HgS (space group No. 152) by DFT (r2SCAN) (remark: doubtful: it includes the strain energy of another functional's geometry) -> energy per atom referenced to the P3221 structure 179.3 meV per atom